First-principles data

orthorhombic TiW$_2$NbO$_8$ (Cmm2), (100) slab, slab thickness = 10.1 Å by DFT-r2SCAN => surface energy per unit area 1.2 J m-2
rhombohedral Fe$_4$Ni (R-3m), (10-11) slab, slab thickness = 8.4 Å by MACE-MPA-0 (machine-learned potential) => surface energy per unit area 2.3 J m-2
fluorite-type cobalt disilicide, point defect In$_\text{Co}$, substituted fraction x = 1/16 by DFT-PBEsol => substitution energy 4.0 eV
tetragonal Mg$_4$In$_5$Ga (P4/mmm), (110) slab, slab thickness = 9.1 Å by DFT-HSE06 => density of states within about 0.2 eV of the Fermi energy 0.378 states/eV per atom
Cr3Si-type Ti$_3$Pt, point defect Ca$_\text{Pt}$, substituted fraction x = 1/8 by DFT-PBEsol => substitution energy 5.7 eV
monoclinic TiGaF$_5$ (C2/c), point defect Sc$_\text{Ti}$, substituted fraction x = 1/4 by DFT-r2SCAN => theoretical widest band gap in the vicinity of the Fermi level 2.160 eV, theoretical ε(lowest unoccupied) − ε(highest occupied) 1.181 eV
orthorhombic Ti$_2$Ni$_3$ (Cmcm), (001) slab, slab thickness = 8.5 Å by DFT-PBEsol => E$_{vac}$ − E$_F$ 4.4 eV
monoclinic CuInSTe (Cc) by DFT-r2SCAN => effective mass of electrons 0.07 mₑ